Computed values

crystal, symmetry, case, functional, volume [Å³/atom]
AlGaScN3, I4mm, ε_biax = -1% in the (001) plane, revPBE, 10.1